Computed values

Calculations on an unsupported (001) film with a thickness of 0.78 nm, made of molybdenum disilicide in No. 139 (6 atomic layers thick, terminated on each side by Si 1.29 Å above the next Mo plane before relaxation, ordered top-side O adsorption at 9.7×10¹⁴ atoms/cm²) with PBEsol on rescaled r2SCAN geometries (remark: partly reconstructed from the ideal cut) yield a DOS at E_F per conductor atom of 0.357 states/(eV atom).

Calculations on the reaction MoCp2H2 → C10H11Mo* + H* (by C-H scission; MoCp2H2 = bis(cyclopentadienyl)dihydridomolybdenum) at a full inhibitor layer of butanethiol (bound by BuSH → C4H9S* + ½ H2; 5.9 per nm²) on bare Mo(110) (1.54 nm² cell, gas at 10 Pa) with transition-state theory on optB88-vdW//r2SCAN+rVV10 (remark: not checked against measurements; a structure isn't fully relaxed; from a constrained structure, not a true saddle; the final products' energy is unknown; the inhibitors move aside, over an unknown barrier; with estimated vibrations) yield a common logarithm of the net per-site reaction rate in s⁻¹ at 150 °C, competition from other reactions ignored of -58.0, a common logarithm of the net per-site reaction rate in s⁻¹ at 250 °C, competition from other reactions ignored of -47.2 and a common logarithm of the net per-site reaction rate in s⁻¹ at 350 °C, competition from other reactions ignored of -39.8.

Calculations on the gas-phase oxidative addition RhCp(CO) + H2 → RhH2Cp(CO) with collision theory for hard spheres 5 Å across (remark: not checked against measurements; no saddle was found, and the real rate may be far lower; may be far slower at low pressure) yield a log10 of the upper-bound bimolecular rate constant in cm³/(molecule·s) at 100 °C (high-pressure limit) of -8.8, a log10 of the upper-bound bimolecular rate constant in cm³/(molecule·s) at 200 °C (high-pressure limit) of -8.8, a log10 of the upper-bound bimolecular rate constant in cm³/(molecule·s) at 300 °C (high-pressure limit) of -8.7 and a log10 of the upper-bound bimolecular rate constant in cm³/(molecule·s) at 400 °C (high-pressure limit) of -8.7.

With r2SCAN+rVV10//rev-vdW-DF2, we obtain for the reaction Ru(dmbd)* + O* → Ru(CH3C(CH2)C(CH2)CH2)* + OH* on Ru(10-15) (dmbd: 2,3-dimethylbutadiene) (remark: this method puts whole depositions too far uphill) a reaction energy for separately adsorbed reactants and products of -0.22 eV.

With r2SCAN+rVV10, we obtain for Al-doped polar orthorhombic HfO2 (Pca2₁) with Al on 6.25% of cation sites and charge-compensating vacancies on 1.56% of O sites (polar-phase (001) in-plane lattice, ε_∥ = +3%, this phase in its lowest-energy epitaxial orientation, single quasirandom Hf30Al2O63 supercell) (remark: not checked against measurements) an energy with respect to the monoclinic-phase film of 75.9 meV per formula unit.

With rev-vdW-DF2, we obtain for NH3 on Ir(111) (A = 1.03 nm²) an average adsorption energy per adsorbate at a coverage of 7.8 nm⁻² (negative if bound) of -0.60 eV.

With RPBE//PBE0-D3(BJ), we obtain for the gas-phase reaction Mo(N(CH3)2)4 → Mo(CH3NCH2)(N(CH3)2)2 + HN(CH3)2 (remark: the same calculation in ωB97M-V missed its lab check on main-group barriers; the products need a change of spin) a transition-state enthalpy relative to reactants at 298 K, one step of 165.0 kJ mol⁻¹.

Calculations on an O atom (bonded to 3 In and 1 Zn; 3.19 Å from the defect) at interstitial H (charge +1; as a hydroxyl; nearest metals Ga at 2.5 Å, In at 2.5 Å, In at 2.6 Å, Ga at 2.7 Å and In at 2.8 Å) in amorphous phase of In-Ga-Zn-O with 4:2:3 cation stoichiometry with HSE06 on r2SCAN geometries (remark: such values missed their lab check; a learned potential made the glass) yield a ¹⁷O quadrupolar coupling constant C_Q of 2.90 MHz.

Calculations on an O atom (bonded to 1 In, 2 Ga and 1 Zn; 3.26 Å from the defect) at interstitial H (charge -1; as a hydroxyl; nearest metals Ga at 2.2 Å, Ga at 2.3 Å, Ga at 2.6 Å, Zn at 2.7 Å and Ga at 2.8 Å) in a-InGaZnO4 (cooling rate 270 K/ps) with r²SCAN (remark: such values missed their lab check; a learned potential made the glass; metals trap two of the electrons, and in HSE06 such forms are almost never as stable as charge +1; includes a lasting rearrangement of the glass) yield a ¹⁷O quadrupolar coupling constant C_Q of -3.92 MHz and an electric-field-gradient (EFG) asymmetry η of 0.83.

With r2SCAN+rVV10, we obtain for monolayer MoS2, after adsorbing 11.5 H per nm² (1.40 nm² cell) (remark: a rebuilt layer, which a real surface needn't reach) a Q_Bader (mean, before modification) of surface S that ends up bonded to 1 added H of -0.66 e, a post-modification mean Bader charge of surface S bound to 1 added H of -0.32 e, a mean S–Mo back-bond length before modification, for back bonds that stay intact, surface S bonded to 1 of the added H of 2.403 Å and a mean bond distance from surface S carrying 1 added H to its back-bonded Mo neighbors, intact bonds, after modification of 2.553 Å.

Calculations on the gas-phase reaction SnCl3(OtBu) → SnCl3 + OtBu with CCSD(T)//PBE0-D3(BJ) (remark: not checked against measurements) yield a bond dissociation enthalpy (BDE) at 298 K of 324.9 kJ mol⁻¹.

With CCSD(T)//ωB97X-D3(BJ), we obtain for the gas-phase dissociative electron attachment e⁻ + BCl(NMe2) → B(NMe2) + Cl⁻ (remark: not checked against measurements) a thermochemical reaction threshold ΔE(0 K) of 0.12 eV.

Calculations on the aqueous cleavage of the In-O bond of In(OH)2(H2O)-OGa(OH)2(H2O) (a cluster model of an oxide of In, Ga, Zn or Sn, such as IGZO or ITO) by oxalic acid (extra explicit waters: 3, etchant: 1 M, path: new group binds to the metal first) with LC-ωPBE-D3(BJ)/SMD//B3LYP-D4 (remark: this method missed its lab check; the metal has fewer neighbors than in many solids, so may react far more easily than its film; the metal may hold too few waters; ωB97M-V's barriers on metals are below measured ones; forms with a further bridge, which can be much lower, were left out) yield a Gibbs free energy barrier at 25 °C (largest rise from the reactants or any preceding minimum) of 70.4 kJ mol⁻¹ and a base-10 logarithm of the per-bond Eyring rate in s⁻¹ at 25 °C and an etchant concentration of 1 mol L⁻¹ of 0.5.

With transition-state theory on HSE06-D3(BJ)//r2SCAN+rVV10, we obtain for the reaction O-H* + GaMe3 → O-GaMe2* + CH4 (GaMe3 = trimethylgallium) on amorphous HfO2 with 6.7 OH/nm² (at a gas pressure of 10 Pa, in a 1.19 nm² simulation cell) (remark: r2SCAN+rVV10 missed its lab check on sticking probabilities; one patch of a glass that a learned potential made) an Arrhenius E_a of the reaction from the adsorbed state at 250 °C of 0.54 eV, a log10[k(250 °C)/s⁻¹] for the adsorbed precursor state reacting of 6.9, a log10 k_r (reverse reaction, k_r in s⁻¹) at 250 °C of -6.0 and a log10 of the reactive sticking coefficient at 250 °C of -0.4.

With HSE, we obtain for a silicon–oxygen divacancy (V_Si–V_O) in zircon-type hafnium silicate (lowest-energy configuration for each charge state) (remark: not checked against measurements) a min eig(P_ij), elastic dipole tensor, q = -2, E_F − E_VBM = 0 (positive for expansion) of 4.7 eV, a P_2 (principal elastic dipole components ordered P_1 ≤ P_2 ≤ P_3, positive = expansive), q = -2, E_F = E_VBM of 7.2 eV and a maximum eigenvalue of the elastic dipole tensor P_ij for q = -2 and E_F = E_VBM (positive = expansive) of 16.6 eV.

With PBE0-D3(BJ) on r2SCAN+rVV10 geometries, we obtain for the reaction Al-O + HF → Al-F + H-O of one molecule with one Al-O bond in amorphous phase of Al2O3 (attack at the Al of one AlO4 unit, 1.68 Å bond picked for low final-state energy, leaving O shared by 2 Al with a bridging angle of 125°) (remark: the same calculation in r2SCAN+rVV10 missed its lab check on reaction energies; a learned potential made the glass; other bonds change too; the search is unsure in glasses with a metal; the molecule falls apart with no barrier; the attacked bond doesn't fully break) a ΔE_r with respect to the isolated gas molecule and the empty glass host (exothermic if < 0) of -1.41 eV.